According to PBE+D3, pyrochlore Y₂Ti₂O₇ (remark: the highest of several) has a LO phonon at Γ of 712 cm⁻¹. According to r2SCAN+D3, AlN (remark: the highest of several in any direction) has a LO phonon at Γ of 934 cm⁻¹. Experimentally, it has a zone-centre LO phonon of 888 cm⁻¹ (wurtzite, A1, zero-pressure intercept of linear pressure fit, Raman scattering). At the r2SCAN-L level, TiN (remark: the same as its TO mode, since it is a metal in this method) shows a LO phonon at Γ of 518 cm⁻¹. At the HSE06+D3 level, Ag2WO4 (space group Pnn2) (remark: the highest of several in any direction) shows a LO phonon at Γ of 938 cm⁻¹. At the r2SCANh level, Na₂Ti₃O₇ (space group No. 11) (remark: the highest of several in any direction) shows a LO phonon at Γ of 977 cm⁻¹. According to revPBE+D3, pyrochlore La₂Hf₂O₇ (space group No. 227) (remark: the highest of several) has a LO phonon at Γ of 634 cm⁻¹. At the PBE+D3 level, BaMnO₃ (space group No. 186) (remark: the highest of several in any direction) shows a LO phonon at Γ of 663 cm⁻¹. At the DFT (PBEsol) level, CrBr₃ (space group No. 148) (remark: the highest of several in any direction) shows a LO phonon at Γ of 307 cm⁻¹.